Simulation summary

RPBE on r²SCAN+rVV10 geometries run on TiN(001)/P4mm-KNbO3(001)/TiN(001) capacitor under short-circuit boundary conditions, 16 cation planes thick, ending in NbO2 below and KO above, rock-salt TiN strained to fit the film, started as one domain, polarized toward the top interface, polarity named as it started (remark: the same calculation in HSE06 missed its lab check; the electrode is strained by up to 6.0%; the film split into two opposed domains, so its polarization and field are only means; carriers spilled into the film in r2SCAN+rVV10, so barriers and fields reflect a pinned band edge, not the interface; rough, as the potential in the film isn't linear) finished: electron barrier height for polarization directed away from the interface = -0.33 eV, electron barrier Φe at the interface with positive bound polarization charge = -0.64 eV, hole barrier Φh at the interface with negative bound polarization charge = 1.91 eV, p-type SBH (polarization into the interface) = 2.22 eV
PBEsol on r²SCAN geometries run on TaB2 in P6/mmm, Ru migration by the vacancy mechanism, on Ta's site, paired with a vacancy of Ta (remark: not checked against measurements; activation energies built on it missed their lab check) finished: migration energy in the (001) plane = 5.02 eV, upper bound on the migration barrier for three-dimensional diffusion = 8.04 eV, E_saddle,max (solute hops) − E_min (solute–vacancy pair) = 2.74 eV
HSE run on B on Si's site with added H near the interface of pseudomorphic Si0.75Ge0.25 on Si(001), 7.6 Å into the Si0.75Ge0.25 from interface 1 (remark: one site in one model; not checked against measurements) finished: EB for H relative to H_i 8.3 Å into Si0.75Ge0.25 (EF at Si0.75Ge0.25 VBM, EB > 0 bound) = 0.85 eV, binding energy (positive if bound) relative to interstitial H 8.3 Å into the Si0.75Ge0.25, Fermi level at mid-gap of Si0.75Ge0.25 = 0.85 eV, binding energy (positive if bound) relative to interstitial H 8.3 Å into the Si0.75Ge0.25, Fermi level at the CBM of Si0.75Ge0.25 = -0.05 eV
r²SCAN run on interstitial Ag atom in amorphous SiOC with 9% C and no H, charge +1, mean over cells' lowest sites (remark: this method missed its lab check; the glass is a bond-switching model) finished: separation of the silver atom from its closest neighbor = 2.38 Å
DD-PBE0 on HSE06 geometries run on ZnO, complex of O-site S and a Zn vacancy defect, charge -1, spin 1/2, about Cs symmetry, nucleus: Zn with 4 O at 1.90 to 2.03 Å, 4.14 Å from the atom with the most spin, mean of 2 alike (remark: this charge is never the stable one; the isotropic part lacks core polarization) finished: isotropic part of the zinc-67 hyperfine coupling = -3.87 MHz, b(⁶⁷Zn) (hyperfine convention A∥ = a + 2b) = -0.34 MHz
DD-r²SCAN run on baddeleyite-type HfO2, complex of Hf-site W and a H interstitial defect, net spin 2 μB at charge -1 and 1 μB at charge -2, in a metastable form at charge -1 (remark: such values missed their lab check) finished: vertical photoionization energy for electron emission from charge state -2 = 2.76 eV
DD-r²SCAN run on monoclinic ZrO2 in No. 14, Zr-site Sc, net spin 2 μB at charge +1 and 1 μB at charge 0, in a metastable form at charge 0 (remark: the same atoms are lower as another defect; from an extrapolated curve; such values missed their lab check) finished: ΔE_rel at q = +1, initial geometry q = 0 = 1.14 eV, HR factor, q = +1, starting at the q = 0 geometry = 30
PBEsol on r²SCAN+rVV10 geometries run on ferroelectric Pca2_1 Hf0.5Zr0.5O2(001) film sandwiched between Ta-terminated TaN(111) electrodes under short-circuit conditions, 8 cation planes thick, ordered alloy, rock-salt TaN strained to fit the film, abrupt single-domain model, polarization counted from cubic fluorite, with 1/2 O removed and 1/2 N added for each outermost cation at its top interface, polarized toward the top interface (remark: not checked against measurements; an electrode reconstructed; a band edge is near the Fermi level in r2SCAN+rVV10, so carriers may spill into the film; electrons in the film probably pin an interface's barrier; an electrode reconstructed in the reference capacitor) finished: change in conduction band offset at the top electrode relative to the stoichiometric interface = -1.40 eV
r²SCAN run on a-InGaO (In:Ga = 1:5), O atom (bonded to 2 In and 2 Ga; 3.28 Å from the defect) at interstitial H (charge +1; as a hydroxyl; nearest metals Ga at 2.2 Å, Ga at 2.5 Å, In at 2.6 Å, Ga at 2.8 Å and Ga at 3.0 Å) (remark: such values missed their lab check; a learned potential made the glass) finished: ¹⁷O quadrupole coupling C_Q (eQV_zz/h) = -2.49 MHz, EFG asymmetry parameter η = 0.23
RPBE run on BeO in No. 186, wurtzite structure, in tension along [10-10], other stresses relaxed (remark: not checked against measurements) finished: engineering strain corresponding to the ideal tensile strength = 12.5 %
one-shot HSE06 on r²SCAN+rVV10 orbitals and geometries run on free-standing (110)-cut membrane of rutile-structured TiO2 (P42/mnm) comprising 6 cationic layers, 2×1 cell, bare, doped with 1 Y for Ti and 1 interstitial H per 38 Å² cell, dopants in the second cation layer (remark: not checked against measurements; one-shot gaps come out too wide in this compound; the k-mesh can miss a band edge) finished: electron affinity (E_vac − EC), near-dopant face = 4.51 eV, EEA at the face opposite the dopant side = 4.33 eV, calculated Eg (counting any surface states) = 3.94 eV
HSE06 ΔSCF on r²SCAN+rVV10 geometries run on (2×1)-reconstructed Si(100) surface with each dimer atom capped by one F, F atom (in F4S, which has no bond to the surface; bonded to S; F-S 1.75 Å; one of 2 alike) of reacted SF6 (split into F4S (with no bond to the surface) and 2 × F (on Si)), coverage 0.85 per nm² (remark: its lab check passed, but had no case like this; other products may be lower) finished: F 1s binding energy (referenced to the vacuum level of the adsorbate-free surface, calibrated to one measured line) = 691.03 eV
harmonic transition-state theory on optB88-vdW//rev-vdW-DF2 run on SiHCl3* → SiCl3* + H* on NiSi(111), Ni/Si termination, 1.9 OCH(CH3)CH2NMe2 per nm² precoverage, 1.54 nm² cell, dmap: 1-dimethylamino-2-propoxide (remark: the same calculation in rev-vdW-DF2 missed its lab check on clean surfaces' barriers; the layer has a lower arrangement that the search missed; the barrier may be too low, as DFT didn't follow the whole path; may be too fast, as any rise to the separated fragments isn't counted) finished: log10 of the forward rate constant in s⁻¹ at 200 °C = 9.8, log10 of the forward rate constant in s⁻¹ at 300 °C = 10.4, log10 of the forward rate constant in s⁻¹ at 400 °C = 10.8, log10(sr) at 300 °C, with sr the reactive sticking coefficient without blocking by the layer = -1.3
r²SCAN ΔSCF run on amorphous InGaZnO_x (In/Ga/Zn molar ratio 2/1/1), O atom (neighbours Zn at 1.98 Å (which has 4 O), In at 2.11 Å (6 O), In at 2.18 Å (6 O), In at 2.19 Å (5 O); 2.28 Å from the defect) at an O vacancy (charge +2; the missing O was bonded to 3 In and 1 Zn; nearest metals In at 2.2 Å, In at 2.4 Å, In at 2.4 Å, Zn at 2.9 Å and Ga at 3.5 Å) (remark: not checked against measurements; a learned potential made the glass; includes a lasting rearrangement of the glass; without the cell's charged background, about 0.2 eV higher per unit of positive charge) finished: O 1s core-level binding energy shift relative to the O average in the defect-free film = 0.16 eV
RPBE//r²SCAN+rVV10 run on Si0.5Ge0.5(100)-(2×1), with one Cl on each dimer atom, etch step (*Ge)2SiCl2 + Cl(g) → (*Ge)SiCl3 + *Ge• (Cl• breaking the Si-Ge back bond, from the Si side; once the site has reacted with 1 Cl2), at a site where one Si atom starts bonded to Cl at 2.03, Cl at 2.09, Ge at 2.37, Ge at 2.43 Å, 1.22 nm² cell (remark: not checked against measurements; includes the strain of a crowded layer; one random arrangement of the alloy; the path was followed in a higher electronic state; without the halogen atom's spin-orbit coupling) finished: E(product) − E(separated reactants) = -2.13 eV
G0W0@ωB97X-D3(BJ)//ωB97X-D3(BJ) run on gaseous InBr3(C2H4), name: tribromo(ethylene)indium (remark: not checked against measurements) finished: ionisation energy of occupied level 8, counted from the highest, degenerate levels grouped = 17.8 eV, ionisation energy of occupied level 9, counted from the highest, degenerate levels grouped = 21.0 eV, ionisation energy of occupied level 10, counted from the highest, degenerate levels grouped = 23.4 eV, ionisation energy of occupied level 11, counted from the highest, degenerate levels grouped = 23.9 eV, ionisation energy of occupied level 12, counted from the highest, degenerate levels grouped = 25.6 eV, ionisation energy of occupied level 13, counted from the highest, degenerate levels grouped = 25.7 eV
HISS run on AlN, Al-site Pt, net spin 2 μB at charge +1 and 3 μB at charge 0 (remark: this method missed its lab check) finished: E(0/+1) - E_VBM = 1.91 eV, E_CBM - E(0/+1) = 4.71 eV
PBEsol on r²SCAN geometries run on MoP in No. 187, P-site Bi (remark: not checked against measurements) finished: solution energy of Bi relative to bulk Bi and bulk P = 4.65 eV
TASK on r²SCAN+rVV10 geometries run on tetragonal (P4mm) BaTiO3(001) sandwiched between short-circuited Pt(001) electrodes, 17 cation planes thick, ending in BaO, fcc Pt strained to fit the film, abrupt single-domain model, with Sr in place of all the outermost cations at its top interface, polarized away from the top interface (remark: not checked against measurements) finished: change in conduction band offset at the top electrode relative to the stoichiometric interface = 0.33 eV
r²SCAN+rVV10 run on In3AlAs4 in No. 215, As-site Se, an ordered alloy finished: selenium Bader net charge at a total defect charge of +1 = -1.06 e
LAK on r²SCAN geometries run on amorphous In-Ga oxide (In:Ga = 1:2), O atom (bonded to 1 In and 2 Ga; 3.40 Å from the defect) at interstitial H (charge -1; as a hydroxyl; nearest metals Ga at 2.3 Å, Ga at 2.5 Å, In at 2.5 Å, Ga at 2.9 Å and In at 3.0 Å) (remark: such values missed their lab check; a learned potential made the glass; metals trap two of the electrons, and in HSE06 such forms are almost never as stable as charge +1; includes a lasting rearrangement of the glass) finished: ¹⁷O quadrupole coupling C_Q (eQV_zz/h) = 5.49 MHz
r²SCAN on HSE06 geometries run on 4H-SiC, complex of C-site S and a Si vacancy defect, 4H polytype, charge 0, spin 1, on the hexagonal site of C and the hexagonal site of Si, about Cs symmetry, nucleus: Si with 4 C at 1.83 to 1.91 Å, 1.83 Å from the atom with the most spin, mean of 2 alike, the higher in isotropic coupling's size of 2 such finished: atomic spin population (Voronoi partitioning) = 0.007 electrons
optB88-vdW//rev-vdW-DF2 run on reaction SiH3CH3* → CH3* + SiH3* on Si-terminated IrSi(011) (axes b < a < c) precovered with 5.1 F per nm², 1.57 nm² cell (remark: the same calculation in rev-vdW-DF2 missed its lab check on clean surfaces' barriers; it may split as it lands; the barrier may be too high, as the path starts above the reactants' lowest state; the surface itself rearranges; the layer rearranges into a higher form than its reference, and a lower one may exist) finished: reaction barrier measured from the adsorbed reactant = 3.01 eV
ωB97X-D3(BJ) run on TS for the homogeneous vapor-phase exchange of ligands that converts MoO2Cl2 and In(CH3)3 into MoO2(CH3)Cl and In(CH3)2Cl, singlet path finished: bond-forming In···Cl distance = 4.49 Å, forming-bond In-Cl Mayer BO = 0.00